Simulation summary

Within r²SCAN+rVV10, PtNaCsSb2 (Cmcm) is found to have a closest Pt–Sb contact distance of 2.67 Å, a closest Na–Pt contact distance of 2.97 Å and a closest Cs–Sb contact distance of 3.77 Å.